Calculated properties

* Mg<sub>3</sub>Mn<sub>2</sub>NiO<sub>6</sub> (#164): r2SCAN+U ρ 4.76 g/cm^3, ΔE vs. competing phases 18 meV per atom
* AlC<sub>4</sub>Ti<sub>3</sub> (#71): DFT (r2SCAN) ρ 4.59 g/cm^3, ΔE vs. competing phases 299 meV per atom, cohesive energy per atom 6.50 eV per atom, density of states at the Fermi level 0.43 per eV per atom
* O<sub>7</sub>P<sub>2</sub>Pd<sub>2</sub> (#12): DFT (r2SCAN) ρ 3.89 g/cm^3, cohesive energy per atom 4.78 eV per atom
* Bi<sub>2</sub>Hf<sub>3</sub>Ir<sub>3</sub>Pb (#44): DFT (r2SCAN) ρ 14.54 g/cm^3, ΔE vs. competing phases 68 meV per atom, cohesive energy per atom 5.95 eV per atom, density of states at the Fermi level 0.63 per eV per atom
* TbMnO4 (I41/amd): r2SCAN+U ρ 5.83 g/cm^3, ΔE vs. competing phases 117 meV per atom
* CuInS<sub>4</sub>Sn thiospinel (#74): DFT (r2SCAN) ρ 4.85 g/cm^3, ΔE vs. competing phases -17 meV per atom, cohesive energy per atom 3.65 eV per atom [experiment: CuInS4Sn (cubic, Fd-3m): density = 4.906 g/cm³ (calculated from X-ray cell)]
* Li<sub>2</sub>O<sub>9</sub>V<sub>7</sub> (#2): DFT (r2SCAN) ρ 5.11 g/cm^3, cohesive energy per atom 5.80 eV per atom, density of states at the Fermi level 0.331 per eV per atom
* CaCu<sub>3</sub>Na<sub>2</sub>O<sub>6</sub> (#12): DFT (r2SCAN) ρ 4.41 g/cm^3, ΔE vs. competing phases 22 meV per atom, cohesive energy per atom 4.17 eV per atom, density of states at the Fermi level 0.35 per eV per atom